We ran PBE0 on CaMg7Si4 (P-43m) (remark: doubtful: it includes the strain energy of another functional's geometry) and found that its excess enthalpy over a mechanical mixture of Fm-3m Mg2Si and Fm-3m Ca2Si is 15.94 meV per atom.